Computed values

Task: estimate the PET-OMAD-S (machine-learned potential) result for AsP (#36) (remark: doubtful: it includes the strain energy of another functional's geometry).
Answer: mixing energy relative to P and As in the Cmce structure 43.31 meV per atom